Computed values

| Compound | Space group | Case | Theory | Volume [Å³/atom] |
|---|---|---|---|---|
| In2Ga2P3Bi | Cmm2, #35 | - | PBEsol | 25.3 |
| Zr2Ti2PbSb | I4mm, #107 | - | HSE12s | 20.8 |
| MgCd3Se4 | P-43m | - | LDA | 26.6 |
| ScCuGa2 | R-3m, #166 | - | PBEsol | 16.4 |
| Na2AgAuS2 | P-6m2, #187 | - | r2SCAN | 20.6 |
| In2Al2N3As | Cmm2, #35 | pressurized to 3 GPa | MS2 | 15.0 |
| CaZnGeSe4 | I-4, #82 | - | LDA | 24.9 |
| ScCu4In | F-43m, #216 | uniaxially strained by +1.6% along [001] | PET-OMat-S (machine-learned potential) | 14.8 |
| Y2Ir3Cu | R-3m, #166 | - | r2SCAN | 17.4 |
| CsHg2InSe4 | I222, #23 | - | vdW-DF3-opt2 | 33.3 |
| Al6Pb5 | R-3c, #167 | - | PBEsol | 26.5 |
| CdHgTe2 | I-42d, #122 | - | r2SCAN | 35.4 |
| Al2PAs | P-4m2 | -2.4% uniaxial strain along [001] | PET-MAD-S 1.6 (machine-learned potential) | 21.5 |
| LuAu2AgGa2 | P-3m1 | - | AM05 | 17.9 |
| YCuOSe | P4/nmm, #129 | - | MS-PBEl | 16.5 |
| Sn4Se7S | R3m, #160 | - | MACE-MPA-0 (machine-learned potential) | 27.4 |
| CsRb3S2 | P-4m2, #115 | - | HSE06 | 40.9 |
| Ga3PSb2 | P3m1, #156 | - | HISS+SOC | 25.4 |
| HfZrAsP | P-6m2 | - | PBEsol | 18.6 |
| InRhF6 | R-3 | - | HSE06 | 13.8 |
| Zr6Ti4CuAg | I4/mmm, #139 | - | HSE06 | 19.9 |
| Ru4NiPd3P4 | P-43m, #215 | - | r2SCAN | 13.9 |
| Au2SnSb | R-3m, #166 | -1.5% equibiaxial strain in (11-20) | rMS-RPBEl | 22.6 |
| PtFe2Pd | P4/mmm, #123 | - | HSE06 | 14.1 |